moganite (silicon dioxide) in C2/c | PBEsol | shortest distance from Si to another atom 1.619 Å